LaPd in Cmcm | PET-OMat-S (machine-learned potential) | mean atomic volume: 25.9 Å³ per atom